Task: estimate the LAK on r2SCAN geometries result for an O atom (bonded to 4 Ga; 2.68 Å from the defect) at an O vacancy (charge 0; the missing O was bonded to 1 In and 2 Ga; nearest metals Ga at 1.4 Å, In at 2.0 Å, Ga at 2.7 Å, Ga at 2.9 Å and Ga at 3.3 Å) in a-In-Ga-O (cation ratio In:Ga = 1:5) (remark: such values missed their lab check; a learned potential made the glass; the sign means little, as η is near 1).
Answer: ¹⁷O quadrupolar coupling constant C_Q -2.44 MHz

Q: What does LAK on r2SCAN geometries give for an O atom (bonded to 2 In and 2 Zn at 2.03 to 2.20 Å) in amorphous In-Ga-Zn-O (In:Ga:Zn = 1:3:6) (quenched structure 5, no defects) (remark: such values missed their lab check; a learned potential made the glass)?
A: The ¹⁷O quadrupolar coupling constant C_Q is -2.93 MHz.

Task: estimate the HSE06 on r2SCAN geometries result for an O atom (bonded to 2 In and 1 Ga; 3.33 Å from the defect) at an O vacancy holding one H (charge -1; as H on metal; the missing O was bonded to 1 In and 3 Ga; nearest metals In at 1.5 Å, Ga at 1.7 Å, Ga at 2.1 Å, Ga at 2.7 Å and Ga at 3.0 Å) in a-In-Ga-O (cation ratio In:Ga = 1:1) (remark: such values missed their lab check; a learned potential made the glass; metals trap two of the electrons, and in HSE06 such forms are almost never as stable as charge +1; includes a lasting rearrangement of the glass).
Answer: ¹⁷O quadrupolar coupling constant C_Q 4.46 MHz

Q: What does r²SCAN give for an O atom (bonded to 2 Ga and 1 Zn; 3.11 Å from the defect) at interstitial H (charge +1; as a hydroxyl; nearest metals Ga at 2.4 Å, In at 2.5 Å, Ga at 2.5 Å, Ga at 2.8 Å and Ga at 3.0 Å) in amorphous In-Ga-Zn-O (In:Ga:Zn = 2:3:1) (remark: such values missed their lab check; a learned potential made the glass; includes a lasting rearrangement of the glass)?
A: The ¹⁷O quadrupolar coupling constant C_Q is 3.88 MHz and the EFG asymmetry parameter η is 0.71.

Task: estimate the LAK on r2SCAN geometries result for an O atom (bonded to 4 Zn; 3.09 Å from the defect) at interstitial H (charge -1; as H on metal; nearest metals Zn at 1.9 Å, In at 1.9 Å, Zn at 2.2 Å, Zn at 2.5 Å and Zn at 3.2 Å) in amorphous In-Ga-Zn oxide (In:Ga:Zn = 1:1:4) (remark: such values missed their lab check; a learned potential made the glass; usually not the lowest form at this charge; includes a lasting rearrangement of the glass).
Answer: ¹⁷O quadrupolar coupling constant C_Q -2.69 MHz

Q: What does LAK on r2SCAN geometries give for an O atom (bonded to 2 In and 1 Ga; 2.69 Å from the defect) at interstitial H (charge +1; as a hydroxyl; nearest metals Ga at 2.5 Å, In at 2.6 Å, Ga at 2.6 Å, In at 2.7 Å and In at 2.8 Å) in amorphous In-Ga-Zn-O (In:Ga:Zn = 3:2:1) (remark: such values missed their lab check; a learned potential made the glass)?
A: The ¹⁷O quadrupolar coupling constant C_Q is 4.41 MHz.

Q: What does HSE06 on r2SCAN geometries give for an O atom (bonded to 3 In; to 4 In without the defect; 3.60 Å from the defect) at interstitial H (charge -1; as a hydroxyl; nearest metals In at 2.6 Å, In at 2.7 Å, In at 2.7 Å, In at 2.8 Å and In at 2.9 Å) in In2O3 (amorphous) (remark: such values missed their lab check; a learned potential made the glass; it may ionize in a larger cell; metals trap two of the electrons, and in HSE06 such forms are almost never as stable as charge +1; includes a lasting rearrangement of the glass)?
A: The ¹⁷O quadrupolar coupling constant C_Q is -5.13 MHz.

Task: estimate the LAK on r2SCAN geometries result for an O atom (bonded to 1 Ga and 3 Zn; 3.25 Å from the defect) at interstitial H (charge +1; as a hydroxyl; nearest metals Zn at 2.3 Å, Zn at 2.5 Å, Ga at 2.6 Å, Zn at 2.8 Å and Ga at 2.9 Å) in a-Ga-Zn-O (cation ratio Ga:Zn = 1:2) (remark: such values missed their lab check; a learned potential made the glass; includes a lasting rearrangement of the glass).
Answer: ¹⁷O quadrupolar coupling constant C_Q 2.40 MHz

Task: estimate the HSE06 on r2SCAN geometries result for an O atom (bonded to 1 In and 3 Zn; 3.67 Å from the defect) at interstitial H (charge +1; as a hydroxyl; nearest metals Zn at 2.4 Å, Zn at 2.4 Å, Zn at 2.5 Å, Zn at 2.5 Å and In at 3.0 Å) in a-In-Zn-O (cation ratio In:Zn = 1:3) (remark: such values missed their lab check; a learned potential made the glass; includes a lasting rearrangement of the glass).
Answer: ¹⁷O quadrupolar coupling constant C_Q -1.42 MHz

Task: estimate the HSE06 on r2SCAN geometries result for an O atom (bonded to 2 In and 1 Ga; 3.55 Å from the defect) at an O vacancy with one H 4.0 Å away (charge -1; as H on metal; the missing O was bonded to 2 In and 2 Zn; the metals nearest to the vacant site are Ga at 1.6 Å, In at 1.6 Å, Zn at 2.1 Å, Ga at 3.2 Å and Zn at 3.4 Å) in amorphous In-Ga-Zn-O (In:Ga:Zn = 3:1:1) (remark: such values missed their lab check; a learned potential made the glass; it may ionize in a larger cell; metals trap two of the electrons, and in HSE06 such forms are almost never as stable as charge +1).
Answer: ¹⁷O quadrupolar coupling constant C_Q 5.56 MHz

Q: What does LAK on r2SCAN geometries give for an O atom (bonded to 3 In and 1 Ga at 1.86 to 2.40 Å) in a-In-Ga-O (cation ratio In:Ga = 3:1) (quenched structure 7, no defects) (remark: such values missed their lab check; a learned potential made the glass)?
A: The ¹⁷O quadrupolar coupling constant C_Q is -2.85 MHz.

Q: What does LAK on r2SCAN geometries give for an O atom (neighbours Ga at 1.88 Å (which has 4 O), In at 2.13 Å (5 O), In at 2.23 Å (5 O), In at 2.53 Å (6 O); 1.82 Å from the defect) at an O vacancy (charge +2; the missing O was bonded to 1 In and 2 Ga; nearest metals Ga at 2.1 Å, Ga at 2.2 Å, In at 2.3 Å, Ga at 3.2 Å and In at 3.5 Å) in a-In-Ga-O (cation ratio In:Ga = 2:1) (remark: such values missed their lab check; a learned potential made the glass)?
A: The ¹⁷O quadrupolar coupling constant C_Q is -3.40 MHz and the EFG asymmetry parameter η is 0.78.

Q: What does LAK on r2SCAN geometries give for an O atom (bonded to 3 Ga; 3.08 Å from the defect) at interstitial H (charge -1; as H on metal; nearest metals Ga at 1.5 Å, In at 2.7 Å, Ga at 2.8 Å, Ga at 3.5 Å and Ga at 3.6 Å) in amorphous In-Ga oxide (In:Ga = 1:2) (remark: such values missed their lab check; a learned potential made the glass; usually not the lowest form at this charge; includes a lasting rearrangement of the glass)?
A: The ¹⁷O quadrupolar coupling constant C_Q is 4.95 MHz.

Q: What does r²SCAN give for an O atom (of a hydroxyl; neighbours Zn at 2.02 Å (which has 5 O), In at 2.17 Å (5 O), In at 2.54 Å (6 O); H at 1.007 Å; 1.01 Å from the defect) at interstitial H (charge -1; as a hydroxyl; nearest metals Zn at 2.3 Å, In at 2.6 Å, Ga at 2.8 Å, In at 2.9 Å and Zn at 3.0 Å) in amorphous In-Ga-Zn oxide (In:Ga:Zn = 5:1:3) (remark: such values missed their lab check; a learned potential made the glass; it may ionize in a larger cell; metals trap two of the electrons, and in HSE06 such forms are almost never as stable as charge +1)?
A: The ¹⁷O quadrupolar coupling constant C_Q is -3.83 MHz and the EFG asymmetry parameter η is 0.41.

Task: estimate the LAK on r2SCAN geometries result for an O atom (bonded to 4 In; 3.97 Å from the defect) at an O vacancy holding two H (charge 0; as two H on metals; the missing O was bonded to 2 In and 2 Zn; nearest metals Zn at 2.1 Å, In at 2.3 Å, In at 2.5 Å, In at 3.0 Å and Zn at 3.3 Å) in a-In-Zn-O (cation ratio In:Zn = 2:1) (remark: such values missed their lab check; a learned potential made the glass; includes a lasting rearrangement of the glass).
Answer: ¹⁷O quadrupolar coupling constant C_Q 1.79 MHz

Q: What does r2SCAN with semicore states give for an O atom (bonded to 4 Zn at 1.92 to 1.98 Å) in a-In-Zn-O (cation ratio In:Zn = 1:5) (quenched structure 3, no defects) (remark: such values missed their lab check; a learned potential made the glass; the sign means little, as η is near 1)?
A: The ¹⁷O quadrupolar coupling constant C_Q is -2.25 MHz.

Task: estimate the r²SCAN result for an O atom (bonded to 2 In and 2 Zn; to 2 In, 1 Ga and 1 Zn without the defect; 3.93 Å from the defect) at an O vacancy with one H 2.1 Å away (charge -1; as H on metal; the missing O was bonded to 3 In and 1 Zn; the metals nearest to the vacant site are Zn at 1.7 Å, In at 1.7 Å, In at 2.1 Å, In at 2.6 Å and Zn at 3.6 Å) in amorphous In-Ga-Zn-O (In:Ga:Zn = 2:1:2) (remark: such values missed their lab check; a learned potential made the glass; it may ionize in a larger cell; metals trap two of the electrons, and in HSE06 such forms are almost never as stable as charge +1).
Answer: ¹⁷O quadrupolar coupling constant C_Q 2.88 MHz and EFG asymmetry parameter η 0.44

Q: What does LAK on r2SCAN geometries give for an O atom (neighbours Ga at 1.87 Å (which has 4 O), Ga at 1.88 Å (4 O), Ga at 2.03 Å (3 O); 2.61 Å from the defect) at an O vacancy holding one H (charge -1; as H on metal; the missing O was bonded to 2 Ga and 1 Zn; nearest metals Ga at 1.7 Å, Ga at 2.0 Å, Zn at 2.2 Å, Ga at 3.6 Å and Ga at 3.6 Å) in a-Ga-Zn-O (cation ratio Ga:Zn = 1:1) (remark: such values missed their lab check; a learned potential made the glass; metals trap two of the electrons)?
A: The ¹⁷O quadrupolar coupling constant C_Q is 4.96 MHz and the EFG asymmetry parameter η is 0.26.

Task: estimate the LAK on r2SCAN geometries result for an O atom (bonded to 4 Ga; 2.88 Å from the defect) at interstitial H (charge -1; as a hydroxyl; nearest metals Ga at 2.5 Å, Ga at 2.5 Å, Ga at 2.7 Å, Ga at 2.9 Å and Ga at 3.1 Å) in Ga2O3 (amorphous) (remark: such values missed their lab check; a learned potential made the glass; metals trap two of the electrons).
Answer: ¹⁷O quadrupolar coupling constant C_Q -1.27 MHz

Q: What does HSE06 on r2SCAN geometries give for an O atom (bonded to 4 Zn; to 5 Zn without the defect; 3.25 Å from the defect) at an O vacancy with one H 2.4 Å away (charge -1; as H on metal; the missing O was bonded to 4 Zn; the metals nearest to the vacant site are Zn at 1.6 Å, Zn at 1.6 Å, Zn at 1.8 Å, Zn at 2.3 Å and Zn at 3.2 Å) in a-Ga-Zn-O (cation ratio Ga:Zn = 1:5) (remark: such values missed their lab check; a learned potential made the glass; the structure isn't a minimum in HSE06; it may ionize in a larger cell; metals trap two of the electrons, and in HSE06 such forms are almost never as stable as charge +1; the sign means little, as η is near 1)?
A: The ¹⁷O quadrupolar coupling constant C_Q is -2.37 MHz.

Q: What does LAK on r2SCAN geometries give for an O atom (bonded to 4 In; 2.79 Å from the defect) at an O vacancy holding one H (charge +1; as H on metal; the missing O was bonded to 2 In, 1 Ga and 1 Zn; nearest metals Zn at 2.0 Å, In at 2.2 Å, In at 2.3 Å, Ga at 2.5 Å and In at 3.3 Å) in amorphous In-Ga-Zn oxide (In:Ga:Zn = 1:2:1) (remark: such values missed their lab check; a learned potential made the glass)?
A: The ¹⁷O quadrupolar coupling constant C_Q is -1.63 MHz.

Task: estimate the LAK on r2SCAN geometries result for an O atom (bonded to 2 Ga and 1 Zn; to 2 Ga and 2 Zn without the defect; 3.10 Å from the defect) at an O vacancy (charge 0; the missing O was bonded to 1 In, 1 Ga and 1 Zn; nearest metals In at 2.3 Å, Zn at 2.3 Å, Ga at 2.6 Å, Ga at 2.6 Å and Zn at 3.2 Å) in amorphous In-Ga-Zn-O (In:Ga:Zn = 1:4:1) (remark: such values missed their lab check; a learned potential made the glass; it may ionize in a larger cell; includes a lasting rearrangement of the glass).
Answer: ¹⁷O quadrupolar coupling constant C_Q 5.53 MHz

Q: What does LAK on r2SCAN geometries give for an O atom (bonded to 2 In and 1 Ga; 3.11 Å from the defect) at an O vacancy holding one H (charge +1; as H on metal; the missing O was bonded to 3 In and 1 Ga; nearest metals Ga at 1.8 Å, In at 2.2 Å, In at 2.5 Å, In at 2.8 Å and In at 3.6 Å) in amorphous In-Ga-Zn-O (In:Ga:Zn = 10:1:1) (remark: such values missed their lab check; a learned potential made the glass; the structure isn't a minimum in HSE06)?
A: The ¹⁷O quadrupolar coupling constant C_Q is 4.30 MHz.

Task: estimate the HSE06 on r2SCAN geometries result for an O atom (bonded to 4 In; 2.76 Å from the defect) at an O vacancy (charge +2; the missing O was bonded to 3 In; nearest metals In at 2.3 Å, In at 2.5 Å, In at 2.8 Å, In at 3.0 Å and In at 3.1 Å) in amorphous In-Ga-Zn-O (In:Ga:Zn = 4:1:1) (remark: such values missed their lab check; a learned potential made the glass).
Answer: ¹⁷O quadrupolar coupling constant C_Q 3.17 MHz

Task: estimate the r2SCAN with semicore states result for an O atom (bonded to 2 Ga and 1 Zn at 1.82 to 1.98 Å) in a-Ga-Zn-O (cation ratio Ga:Zn = 5:1) (quenched structure 7, no defects) (remark: such values missed their lab check; a learned potential made the glass).
Answer: ¹⁷O quadrupolar coupling constant C_Q 5.56 MHz

Q: What does r²SCAN give for an O atom (bonded to 2 In and 1 Zn; to 3 In and 1 Zn without the defect; 3.69 Å from the defect) at an O vacancy holding one H (charge -1; as H on metal; the missing O was bonded to 2 In and 2 Zn; nearest metals In at 1.7 Å, Zn at 1.9 Å, In at 2.1 Å, Zn at 2.4 Å and Ga at 3.4 Å) in amorphous phase of InGaZnO4 (3 K/ps quench) (remark: such values missed their lab check; a learned potential made the glass; it may ionize in a larger cell; metals trap two of the electrons, and in HSE06 such forms are almost never as stable as charge +1)?
A: The ¹⁷O quadrupolar coupling constant C_Q is 4.71 MHz and the EFG asymmetry parameter η is 0.71.

Q: What does HSE06 on r2SCAN geometries give for an O atom (bonded to 2 In and 1 Zn; 3.90 Å from the defect) at interstitial H (charge -1; as a hydroxyl; nearest metals Zn at 2.4 Å, In at 2.6 Å, In at 2.7 Å, Ga at 2.9 Å and Zn at 2.9 Å) in amorphous In-Ga-Zn-O (In:Ga:Zn = 1:1:2) (remark: such values missed their lab check; a learned potential made the glass; it may ionize in a larger cell; metals trap two of the electrons, and in HSE06 such forms are almost never as stable as charge +1; includes a lasting rearrangement of the glass)?
A: The ¹⁷O quadrupolar coupling constant C_Q is 3.75 MHz.

Q: What does r²SCAN give for an O atom (bonded to 2 In and 2 Zn; 3.10 Å from the defect) at interstitial H (charge -1; as a hydroxyl; nearest metals Zn at 2.5 Å, Ga at 2.7 Å, Zn at 2.7 Å, In at 2.9 Å and In at 2.9 Å) in amorphous In-Ga-Zn-O (In:Ga:Zn = 2:1:3) (remark: such values missed their lab check; a learned potential made the glass; it may ionize in a larger cell; metals trap two of the electrons, and in HSE06 such forms are almost never as stable as charge +1; includes a lasting rearrangement of the glass)?
A: The ¹⁷O quadrupolar coupling constant C_Q is -2.46 MHz and the EFG asymmetry parameter η is 0.49.